formula & case & method & combined contribution of all carbon atoms to the net spin magnetisation [electrons] & combined contribution of all iron atoms to the net spin magnetisation [electrons] & combined contribution of all silicon atoms to the net spin magnetisation [electrons] \\
\hline
3C-SiC & Fe incorporated on the Si sublattice (Fe$_{\mathrm{Si}}$), 3C polytype, charge -1, spin 5/2, about Td symmetry & HSE06 hybrid DFT & 0.79 & 3.95 & 0.26 \\